r2SCAN gives ordered VW$_{0.5}$Mo$_{0.5}$ (210) (Fm-3m, no. 225) a vacuum work function of 4.13 eV.

a search for surface states (r²SCAN) gives ordered Ga$_{0.75}$Al$_{0.25}$N (Cm, no. 8) (remark: may differ on a face or cut of like energy) a theoretical in-gap extent of unoccupied surface states below the bulk CBM of 0.35 eV, a theoretical band gap narrowing due to occupied surface states of 0.22 eV and a theoretical portion of the bandgap spanned by surface states of 0.57 eV.

r²SCAN+rVV10 predicts that LaAuIn (P-62m, no. 189) has a specific surface energy of the easiest face in its most favourable termination of 1.13 J m-2.

r2SCAN gives the (11-23) surface of V3N2 (R-3c) (remark: on (11−23), next to V) a r2SCAN activation energy for dissociation of adsorbed H$_2$ of 0.05 eV, a r2SCAN dissociative adsorption energy of H$_2$ (adjacent fragments) of -1.28 eV and a r2SCAN TS energy for H$_2$ dissociation relative to the gas-phase molecule and clean surface of -0.50 eV.